When Zr3C2 [R-3m] is calculated with r²SCAN, the a-axis lattice constant is 3.340 Å and the c-axis length is 24.40 Å. When a neutral silver-on-indium antisite defect (Ag_{In}) in Au8Ag3In2 [Cmmm] (calculated in a cell of 26 atoms) is calculated with HSE, the D(E) averaged from about 0.4 eV below to about 0.4 eV above EF is 0.265 states/eV per atom. When a (100)-oriented surface of La3Bi7 [Cmmm] (film 9.7 angstroms in thickness) is calculated with HSE (remark: doubtful: it includes the strain energy of another functional's geometry), the surface formation energy is 0.42 J m⁻². When Na2MnSnO4 [P2/m] is calculated with GGA-PBEsol, the D(E) averaged from about 0.4 eV below to about 0.4 eV above EF is 0.152 states/eV per atom, the spin polarization near the Fermi level is 83.01 % and the maximum local spin moment is 4.210 μB. When a neutral Cs vacancy in Cs2NaNbOF5 [I4mm] (30-atom cell) is calculated with HSE (remark: doubtful: the average over energy may be far from the value at the Fermi level itself, and can even change the other way), the D(E) averaged from about 0.4 eV below to about 0.4 eV above EF is 0.287 states/eV per atom. When a tungsten-on-germanium substitution (W_{Ge}) in pyrite-type GeN2 (1 of 8 replaced) is calculated with r²SCAN, the M_tot per cell is 2 μB. When Mg4ZnCdO6 [Pm] is calculated with optPBE-vdW, the electron band mass is 0.27 m_0. When Pt substituting for Au in Nb3Au2 [I4/mmm] (1 in 10) is calculated with r²SCAN, the a-axis lattice constant is 3.395 Å, the c-axis length is 15.29 Å, the average distance from the impurity site to the 14 nearest atoms is 3.022 Å and the change in cell volume per atom is -0.355 %. When a (0001)-oriented surface of Fe3Pt [P63/mmc] (film 10.6 angstroms in thickness) is calculated with r²SCAN, the work function is 5.01 eV. We ran GGA-PBEsol on the (110) surface of MnFe2PdNi2 [P4/mmm] (3.7 Å film) and found that its total magnetic moment per atom is 1.92 μB per atom. We ran optB88-vdW on a (101)-oriented surface of BaRuP [P4/nmm] (film 7.4 angstroms in thickness) and found that its D(E) averaged from about 0.2 eV below to about 0.2 eV above EF is 0.646 states/eV per atom. We ran MACE-MPA-0 (machine-learned potential) on Sc6As2PSb3 [C2/m] and found that its transverse wave speed cT in a polycrystalline solid is 2.969 km/s and its Debye characteristic temperature from elastic data is 347.1 K.